Calculated properties

PET-MAD-S 1.6 (machine-learned potential) gives a (1 1 0)-oriented surface of tetragonal ScZn<sub>4</sub>Zr<sub>5</sub> (space group P4/mmm, No. 123) (film thickness 4.6 Å) an E<sub>surf</sub> of 1.72 J m⁻². SG4 gives a (11-20)-oriented surface of trigonal AgCu<sub>2</sub> (space group P-3m1, No. 164) (film thickness 6.7 Å) an E<sub>surf</sub> of 1.43 J m⁻². PET-MAD-S 1.6 (machine-learned potential) predicts that a (1 1 0)-oriented surface of orthorhombic Au<sub>3</sub>In<sub>3</sub>Sn<sub>2</sub> (space group Pmm2, No. 25) (film thickness 7.1 Å) has an E<sub>surf</sub> of 0.38 J m⁻². PBEsol gives a (1 1 1)-oriented surface of cubic Cu<sub>3</sub>Sn (space group Pm-3m, No. 221) (film thickness 11.0 Å) an E<sub>surf</sub> of 0.90 J m⁻².